Calculated properties

1. monoclinic HfO2 (space group P21/c), F on O's site next to Ti on Hf's site, on the O site with 3 Hf neighbours at a mean 2.08 Å, net spin 0 μB at charge +1 and 1 μB at charge 0, in a metastable form at charge 0: DFT-r2SCAN (remark: the host also self-traps holes; such energies were too low in their lab check) vertical emission energy for radiative capture of a hole by the defect in charge state 0 1.98 eV, vertical hole photoionization energy of the defect in charge state +1 3.90 eV
2. AlN, silver-on-aluminum substitution (Ag_Al), total magnetic moment 3 μB for q = +1 and 2 μB for q = 0: DD-r2SCAN (remark: such values missed their lab check) vertical photoluminescence energy for electron capture at charge +1 4.60 eV, Franck-Condon photoionization energy for electron release from charge 0 5.63 eV, vertical emission energy for radiative capture of a hole by the defect in charge state 0 1.02 eV, vertical hole photoionization energy of the defect in charge state +1 2.05 eV
3. Si, platinum-boron pair (Pt_Si–B_Si), total magnetic moment 1 μB for q = 0 and 0 μB for q = -1: DFT-r2SCAN (remark: such energies were too low in their lab check) vertical photoluminescence energy for electron capture at charge 0 0.14 eV, Franck-Condon photoionization energy for electron release from charge -1 0.30 eV, vertical emission energy for radiative capture of a hole by the defect in charge state -1 0.47 eV, vertical hole photoionization energy of the defect in charge state 0 0.63 eV